Compound & Symmetry & Case & Theory & Remark & CBM effective mass [m0] \\
\hline
Li$_4$TaBiNb$_2$O$_{12}$ & R3, No. 146 & - & GGA-PBEsol & - & 2.37 \\
In$_2$SeS & P$\bar{3}$m1, No. 164 & - & LDA & - & 0.07 \\
ScAlN$_2$ & Cm, No. 8 & - & vdW-DF-cx & - & 0.35 \\
W3MoS6Te2 & Pm & - & GGA-PBE & - & 0.66 \\
YScTa$_2$O$_8$ & P1, No. 1 & - & GGA-PBE & - & 2.13 \\
InGa3Al2As6 & Pm & - & PBE+D3 & - & 0.05 \\
Sb$_4$S$_3$Te$_3$ & C2/m, No. 12 & - & GGA-PBE & - & 0.16 \\
Ga$_{2}$InAlP$_{3}$As & Pm & - & revPBE+D3(BJ) & - & 0.23 \\
MgCd$_4$HgSe$_6$ & Cm, No. 8 & - & LAK & - & 0.13 \\
SnPbZrTiO$_6$ & R3m, No. 160 & - & r²SCAN+rVV10 & - & 1.84 \\
GaAlPN & I212121 & - & optB88-vdW & - & 0.20 \\
Cd2HfGeO6 & R3 & - & LDA & - & 0.27 \\
Sn$_2$S$_3$Se & Cm, No. 8 & 2D form, N = 2 layers & PBE+D3 & doubtful & 0.38 \\
AlIn3P2As2 & P1 & - & RPBE & - & 0.06 \\
AlGaIn2O6 & R3, No. 146 & - & GGA-PBEsol & - & 0.23 \\
La$_4$HfTi$_3$O$_{14}$ & R$\bar{3}$m, No. 166 & - & PW91 & - & 1.08 \\